DFT results

RuTa4Te4 (P4/mcc) | r²SCAN (remark: the magnetic order is undecided) | largest atom-resolved magnetic moment: 0.17 μB | saturation magnetization: 0.00 T | magnitude of the spin polarisation P at the Fermi energy: 0.00 % | E(lowest non-FM order) − E(FM): -1 meV per magnetic atom
ReMn₇Co₁₆Si₈ (#225) | r²SCAN (remark: the magnetic order is undecided) | largest atom-resolved magnetic moment: 3.17 μB | saturation magnetization: 1.32 T | magnitude of the spin polarisation P at the Fermi energy: 100 %
SrGd7Sc8HO15 (Cm) | HSE06 | largest atom-resolved magnetic moment: 6.89 μB | saturation magnetization: 0.14 T | E(lowest non-FM order) − E(FM): -2 meV per magnetic atom
Mn3Rh2Ir2 (I4/mmm) | r²SCAN | largest atom-resolved magnetic moment: 3.51 μB | saturation magnetization: 0.00 T | magnitude of the spin polarisation P at the Fermi energy: 0.00 % | E(lowest non-FM order) − E(FM): -206 meV per magnetic atom
V₃O₇ (#15) | r2SCAN+rVV10 (remark: the magnetic order is undecided) | largest atom-resolved magnetic moment: 0.71 μB | saturation magnetization: 0.12 T | E(lowest non-FM order) − E(FM): 1 meV per magnetic atom
UTa₃ (#225) | r2SCAN+rVV10 | largest atom-resolved magnetic moment: 1.19 μB | saturation magnetization: 0.00 T | magnitude of the spin polarisation P at the Fermi energy: 0.00 % | E(lowest non-FM order) − E(FM): -22 meV per magnetic atom
La₃NTe (#63) | r2SCAN+rVV10 | largest atom-resolved magnetic moment: 0.09 μB | saturation magnetization: 0.00 T | magnitude of the spin polarisation P at the Fermi energy: 0.00 %
skutterudite FeSb₃ | r²SCAN | largest atom-resolved magnetic moment: 1.70 μB | saturation magnetization: 0.00 T | magnitude of the spin polarisation P at the Fermi energy: 0.00 % | E(lowest non-FM order) − E(FM): -42 meV per magnetic atom